Ga₄AlAs₅ [I-4] / r2SCAN+rVV10 / magnetic moment per atom: 0.00 Bohr magnetons per atom
KPt2 [Fd-3m] / DFT (PBE) / magnetic moment per atom: 0.00 Bohr magnetons per atom
Y3CNF2 [P21/m] / DFT (r2SCAN) / magnetic moment per atom: 0.00 Bohr magnetons per atom
Ba₂Rh₅B₄ [Fddd] / DFT (r2SCAN) / magnetic moment per atom: 0.00 Bohr magnetons per atom
YAuTe₂ [C2/m] / r2SCAN+rVV10 / magnetic moment per atom: 0.00 Bohr magnetons per atom
LaFeGe₃ [I4mm] / DFT (r2SCAN) / magnetic moment per atom: 0.24 Bohr magnetons per atom
Ti₃SnC₂ MAX phase / DFT (r2SCAN) / magnetic moment per atom: 0.00 Bohr magnetons per atom
SrBr2·2H2O [C2/c] / r2SCAN+rVV10 / magnetic moment per atom: 0.00 Bohr magnetons per atom
CsCl-type thorium monotelluride / DFT (r2SCAN) / magnetic moment per atom: 0.00 Bohr magnetons per atom
KMnO3 [P4mm] / r2SCAN+U (remark: the magnetic order is undecided) / magnetic moment per atom: 0.56 Bohr magnetons per atom
Li₃GaO₃ [P-31m] / DFT (r2SCAN) / magnetic moment per atom: 0.00 Bohr magnetons per atom
ThMn2Ge2 [I4/mmm] / DFT (r2SCAN) / magnetic moment per atom: 0.00 Bohr magnetons per atom
palladium diphosphide (PdP₂) [C2/c] / DFT (r2SCAN) / magnetic moment per atom: 0.00 Bohr magnetons per atom
LiSiBS₄ [I-4] / DFT (r2SCAN) / magnetic moment per atom: 0.00 Bohr magnetons per atom
Pt₂In₃ [P6₃/mmc] / DFT (r2SCAN) / magnetic moment per atom: 0.00 Bohr magnetons per atom
zinc-blende indium monophosphide / r2SCAN+rVV10 / magnetic moment per atom: 0.00 Bohr magnetons per atom